compound, symmetry, system, theory, remark, result
SnSbTe3, #11, "Sb-site P (P(Sb)), sublattice concentration 1/8", r²SCAN+rVV10, -, lattice constant a 7.252 Å; lattice constant b 4.219 Å; lattice constant c 10.50 Å; mean distance from the doped site to its 6 nearest neighbours 2.951 Å; change in volume per atom -0.997 %
Li10N3Br, #187, "neutral interstitial Xe (Xe(i)), pure-element reservoirs, 28-atom supercell", SevenNet-l3i5 (machine-learned potential), -, formation energy 2.86 eV
Ga3InP3Sb, #156, "(11-20)-oriented surface, slab thickness = 8.1 Å", HSE, -, electron affinity 3.57 eV
Nb2Ti, #139, -, GGA-PBEsol, -, density of states within about 0.2 eV of the Fermi level 1.779 states/eV per atom; mean Fermi velocity 3.208 10⁵ m/s
NbO-type WN, -, "neutral interstitial H (H(i)), periodic cell with 48 atoms", OFR2, -, density of states within about 0.4 eV of the Fermi level 0.282 states/eV per atom
CuIr2La2, #71, "(100)-oriented surface, slab thickness = 4.3 Å", r²SCAN, -, mean distance to the nearest neighbour 2.583 Å; distance between the film's outermost nuclei 2.971 Å; shortest distance between two atoms 2.419 Å
VGeO4, #109, -, GGA-PBEsol, doubtful: the cell and its end members may not have kept one structure, energy of mixing from GeO2 and VO2 in the P42/mnm structure 37.91 meV/atom
CuAuSi, #216, "(110)-oriented surface, slab thickness = 10.1 Å", vdW-DF3-opt1, doubtful, density of states within about 0.2 eV of the Fermi level 0.403 states/eV per atom
SnLa2O5, #55, "(100)-oriented surface, slab thickness = 9.8 Å", HISS, -, theoretical smallest direct gap 4.490 eV
AlNi2Mg, #123, -, r²SCAN, -, density of states within about 0.2 eV of the Fermi level 0.519 states/eV per atom; mean Fermi velocity 4.927 10⁵ m/s
ScSrP, -, "slab model of the (100) surface, around 10 Å in thickness, indices relative to the ordered structure's axes, outermost Sc exchanged for Sn", r²SCAN, -, work function 3.17 eV
Hf5Co2Au, I4/mcm, "Cu substituting for Au, 1 in 4", r²SCAN, -, lattice constant a 7.179 Å; lattice constant c 11.26 Å; mean distance from the doped site to its 10 nearest neighbours 2.913 Å; change in volume per atom -0.902 %
GaSnF5, #15, "Sn-site Bi (Bi(Sn)), Bi doping level: 16.7%", HSE, -, theoretical widest gap near the Fermi level 4.303 eV; theoretical gap between filled and empty levels 0.000 eV
AgYOSe, #166, "(11-20)-oriented surface, slab thickness = 7.9 Å", HISS, -, ionization potential 5.90 eV
CdPb2SeTe2, #156, "(11-20)-oriented surface, slab thickness = 10.9 Å", HSE, -, ionization potential 5.20 eV
AuRhNb, #107, "(110)-oriented surface, slab thickness = 11.9 Å", DFT-LDA, -, density of states within about 0.2 eV of the Fermi level 0.668 states/eV per atom
NiCo2Ru3, #156, "(11-20)-oriented surface, slab thickness = 3.9 Å", PBEsol+DMFT, -, largest lasting moment of a d shell in the paramagnet 1.488 μB; largest instantaneous moment of a d shell 1.835 μB; mass enhancement of the quasiparticles 3.198
Ti5Ru4Zn, P4/mmm, "(110) surface, 8.6 Å film", r²SCAN+rVV10, -, theoretical band gap 0.00 eV
Ba4Sr2Ca3, C2/m, -, r²SCAN+rVV10, -, volume 54.2 Å³ per atom
SnCu4Sb, #216, "Sn-site Mg (Mg(Sn)), sublattice concentration 1/4", BEEF-vdW, -, density of states within about 0.4 eV of the Fermi level 0.326 states/eV per atom
RhCr, #123, "Rh-site Co (Co(Rh)), sublattice concentration 1/16", DFT-LDA, -, substitution energy 0.12 eV
Pt2RhB, #59, -, HSE, -, density of states within about 0.2 eV of the Fermi level 0.443 states/eV per atom
ordered In0.5Ga0.5P, #115, "neutral vacancy on the P sublattice (V(P)) (site 4 of 4), periodic cell with 32 atoms", r²SCAN, "doubtful: the cell, or its vacuum, may be too small for this result", mean outward shift of the defect site's first shell of neighbours -0.098 Å; largest shift of a host atom 0.899 Å
In3Te, #123, -, HSE03, -, mean Fermi velocity 9.814 10⁵ m/s